Computed values

β-Si3N4, B-on-Si substitution
functional: r²SCAN with HSE06 band edges
number of unpaired electrons in the 0 charge state: 1
number of unpaired electrons in the -1 charge state: 0.00

orthorhombic CaLu2O4 in Pnma, Zr-on-Lu substitution, crystallographic site 4c, frac. coords. [0.08, 0.25, 0.89]
functional: r²SCAN with HSE06 band edges
remark: further charges may be stable
number of unpaired electrons in the +1 charge state: 0.00
number of unpaired electrons in the 0 charge state: 1